Calculated properties

## titanium(IV) nitride (Ti$_{3}$N$_{4}$) (I4/mmm, #139)
DFT (r2SCAN) results
D$_{calc}$: 4.60 g/cm^3
N(E$_{F}$): 0.205 per eV per atom

## AsCs$_{2}$InTe (Ima2, #46)
hybrid DFT (HSE06) results
calculated electronic band gap: 1.94 eV